1. fluorite-type CoSi2 [Fm-3m], Ge substituting for Si, 1 in 16: DFT-LDA electronic DOS in a window of about ±0.4 eV centered on the Fermi energy 0.378 states/eV per atom
2. Ti3CrN4 [Pm-3m], W substituting for Cr, 1 in 4: GGA-PBEsol electronic DOS in a window of about ±0.4 eV centered on the Fermi energy 0.448 states/eV per atom, spin polarisation in the vicinity of the Fermi level 10.71 %, M_tot per cell 7.185 μB, largest on-site spin moment 2.234 μB
3. SnZnLi2Se4 [I-4], point defect Cd_Zn, 1 out of 4: MACE-MPA-0 (machine-learned potential) substitution energy 0.22 eV
4. Mo3WNb2S6Se6 [P-62m]: rev-vdW-DF2 enthalpy of formation -0.91 eV/atom